{"compound": "AgBaZn₂", "space_group": "R-3m, no. 166", "system": "(11-20)-oriented surface, 6.7 Å film", "method": "r2SCAN", "surface energy γ [J m⁻²]": 0.70}
{"compound": "HfLi₄Na₄O₈Sn", "space_group": "P-1, no. 2", "method": "MACE-MPA-0 (machine-learned potential)", "incompressibility [GPa]": 62}
{"compound": "ScIrGa", "space_group": "Pnma", "method": "PET-MAD-S 1.6 (machine-learned potential)", "incompressibility [GPa]": 137}
{"compound": "post-perovskite GeMgO₃", "system": "(110)-oriented surface, 8.1 Å film", "method": "PBEsol", "surface energy γ [J m⁻²]": 1.59}
{"compound": "Ag₃Al₆Ga₂", "space_group": "R-3m, no. 166", "system": "neutral Gaᵢ, 44-atom cell", "method": "r2SCAN", "maximum host-atom displacement [Å]": 0.536}
{"compound": "A15 AuV₃", "space_group": "Pm-3n, no. 223", "method": "LDA", "DOS near E_F (about ±0.4 eV) [states/eV per atom]": 1.442}
{"compound": "WAl5", "space_group": "P6322", "system": "Cr substituting for W, 1 in 6", "method": "r2SCAN", "DOS near E_F (about ±0.4 eV) [states/eV per atom]": 0.191}
{"compound": "MgMnPtRh", "space_group": "F-43m, no. 216", "method": "PBEsol+DMFT", "theoretical VBM–CBM gap [eV]": 0.00}
{"compound": "Co₅Ga₄Ge", "space_group": "P4/mmm, no. 123", "system": "(101)-oriented surface, 11.1 Å film", "method": "r2SCAN", "remark": "doubtful", "surface energy γ [J m⁻²]": 1.84}
{"compound": "Fe₅Si", "space_group": "P-3m1, no. 164", "system": "(11-20)-oriented surface, 5.9 Å film", "method": "PBEsol", "E_vac − E_F [eV]": 5.01}
{"compound": "CoNb₃", "space_group": "Pm-3n, no. 223", "method": "HSE06", "DOS near E_F (about ±0.4 eV) [states/eV per atom]": 0.579}
{"compound": "PtRuTa₂", "space_group": "C2/m, no. 12", "system": "(001)-oriented surface, 9.7 Å film", "method": "HSE06", "remark": "doubtful: it includes the strain energy of another functional's geometry", "surface energy γ [J m⁻²]": 2.38}
{"compound": "Cs₂H₂Pd", "space_group": "Pnnm, no. 58", "system": "neutral V_H, 30-atom cell", "method": "HSE06", "theoretical widest DOS gap near the Fermi level E_F [eV]": 1.158, "theoretical energy gap between occupied and unoccupied states [eV]": 1.158, "net spin magnetization integrated over the cell [μ_B]": 1}
{"compound": "GeSi3C3Sn", "space_group": "Amm2", "system": "B substituting for C (4-fold site), 1 in 12", "method": "PBEsol", "substitution energy E_sub [eV]": -0.22}
{"compound": "Ti4Ru", "space_group": "R-3m", "system": "(11-20) surface, 8.8 Å film", "method": "HSE06", "remark": "doubtful: it includes the strain energy of another functional's geometry", "surface energy γ [J m⁻²]": 2.31}
{"compound": "RhCuSe4", "space_group": "P2/m", "method": "r2SCAN", "theoretical VBM–CBM gap [eV]": 0.00}
{"compound": "Ga4AlP3As2", "space_group": "F222", "method": "r²SCAN+D3(BJ)", "reciprocal of the direction-averaged inverse hole effective mass [m₀]": 0.215}
{"compound": "INZn₂", "space_group": "Pnma, no. 62", "system": "(001)-oriented surface, 11.8 Å film", "method": "r2SCAN", "surface energy γ [J m⁻²]": 0.77}
{"compound": "SrIn2I4", "space_group": "C2/m", "system": "(110) surface, 13.3 Å film", "method": "r2SCAN", "theoretical VBM–CBM gap [eV]": 2.86}
{"compound": "I₅In₂Tl₃", "space_group": "C2/m, no. 12", "system": "(110)-oriented surface, 9.2 Å film", "method": "HSE06", "theoretical VBM–CBM gap [eV]": 2.81}
{"compound": "BeZnS2", "space_group": "Pna21", "system": "Sb substituting for Zn, 1 in 8", "method": "r2SCAN", "cell parameter a [Å]": 6.283, "length of lattice vector b [Å]": 7.365, "unit cell dimension c [Å]": 6.018, "avg. dopant–NN distance (4 neighbors) [Å]": 2.721, "lattice volume change on a per-atom basis [%]": 3.469}
{"compound": "Hf2IrNi3Si4", "space_group": "P-4m2", "system": "Co substituting for Ni (8-fold site), 1 in 12", "method": "r2SCAN", "DOS near E_F (about ±0.4 eV) [states/eV per atom]": 0.298}
{"compound": "Ag₂Cl₅FSn", "space_group": "I4mm, no. 107", "method": "r²SCAN0", "theoretical VBM–CBM gap [eV]": 3.25}
{"compound": "CMo₂N₂Ta", "space_group": "P-6m2, no. 187", "method": "r²SCAN+SOC", "theoretical VBM–CBM gap [eV]": 0.00}